{"formula": "hydroxylated α-cristobalite SiO2(101) (single silanols, 4.9 OH/nm²)", "case": "band of the umbrella of CH3 bonded to N (2 modes per cell) at the reacting site after the step O-Hf(C5H5)(NMe2)2* → O-HfH(C5H5)(NMe2)* + MeN=CH2 (earlier: HfCp(NMe2)3 binds at O-H and loses NMe2 as HNMe2), 1.6 nm² cell", "xc": "PBEsol", "remark": "not checked against measurements; the product may have lower forms; rough, from few k-points", "infrared intensity (per cell, summed over both in-plane directions) [km/mol]": 6.4}
{"formula": "hydroxylated (-111)-oriented monoclinic HfO2 surface with 2.3 × 10¹⁴ terminal and 2.3 × 10¹⁴ bridging OH per cm²", "case": "band of the bend of OH bonded to Hf and Zn (the lower in wavenumber of 2 such; one mode per cell) at the reacting site after the step O-H* + ZnEt2 → O-ZnEt* + C2H6, 1.3 nm² cell", "xc": "r2SCAN+rVV10", "remark": "not checked against measurements; the product may have lower forms", "infrared intensity (per cell, field normal to the surface) [km/mol]": 16}
{"formula": "hydroxylated α-Al2O3(1-102), with 4.1 terminal OH and 4.1 bridging OH per nm²", "case": "band of the O-H stretch of hydrogen-bonded OH bonded to three Al (5 modes per cell), 1.2 nm² cell", "xc": "rev-vdW-DF2", "remark": "not checked against measurements", "infrared intensity (per cell, field normal to the surface) [km/mol]": 770}
{"formula": "clean Si(100)-p(2×2) with buckled dimers", "case": "band of the rock of CH3 bonded to C (mixed with the C-C stretch of CH3 bonded to C; N-C stretch of CH3 bonded to N; the 3rd highest in wavenumber of 4 such; 2 modes per cell) at the reacting site after the step Hf(NEtMe)4 → Hf(NEtMe)3* + NEtMe*, 1.2 nm² cell", "xc": "rev-vdW-DF2", "remark": "not checked against measurements; the product may have lower forms", "infrared intensity (per cell, field normal to the surface) [km/mol]": 16}